Computed values

1. Ca2Sb2S5 in P21/c, Pr on Ca's site, site 4e at 0.33 0.23 0.17: r2SCAN+rVV10 with HSE06 band edges (remark: further charges may be stable; 4f levels left out) ε(0/+) − Ev 1.83 eV, donor ionization energy (0/+) 0.31 eV
2. 4H-Ge, Al_Ge defect, Wyckoff position 4e at (0, 0, 0.09): HSE06 acceptor ionization energy (-/0) 0.02 eV, Ec − ε(-/0) 0.55 eV; vs expt.: Ge (Fd-3m): defect level above the valence band 0.01 eV (for Al, acceptor, substitutional); Ge (diamond, Fd-3m): defect level above the valence band 0.0102 eV (for Al, acceptor, substitutional)
3. 4H-ZnS in P63mc, S vacancy, site 2b at 1/3 2/3 0.44: r2SCAN with HSE06 band edges ε(0/2+) − Ev 1.60 eV, Ec − ε(0/2+) 1.80 eV, acceptor ionization energy (-/0) 3.00 eV, Ec − ε(-/0) 0.40 eV, ε(2-/-) − Ev 3.05 eV, Ec − ε(2-/-) 0.36 eV
4. BaHf(PO4)2 in C2/m, Cl on O's site, site 4i at 0.31 0 0.9: r2SCAN with HSE06 band edges ε(-/+) − Ev 4.30 eV, Ec − ε(-/+) 2.52 eV
5. rhombohedral In2Zn2S5 in R3m, rhombohedral, Va_S defect, Wyckoff position 3a (0, 0, 0.95): HSE06 (remark: further charges may be stable; The perfect crystal gains by a distortion that a defect or a carrier set off in another calculation, so it is probably unstable at 0 K, and these numbers are for the undistorted form) ε(0/2+) − Ev 0.36 eV, Ec − ε(0/2+) 0.50 eV
6. wurtzite GaN, Be_Ga–Li_Ga: r2SCAN (remark: the host may rearrange around Be_Ga–Li_Ga(0)) ε(2-/0) − Ev 0.39 eV
7. sphalerite ZnTe, N_Te–Va_Zn: r2SCAN (remark: N_Te–v_Zn can rearrange into a lower defect) ε(2-/-) − Ev 0.30 eV, ε(3-/2-) − Ev 1.19 eV
8. orthorhombic perovskite GaYO3, Va_Y defect: r2SCAN with HSE06 band edges ε(3-/2-) − Ev 2.10 eV, Ec − ε(3-/2-) 3.72 eV